DFT results

In<sub>15</sub>IrLa<sub>15</sub>O<sub>48</sub>Tl in P1 by r²SCANh -> computed energy gap 1.61 eV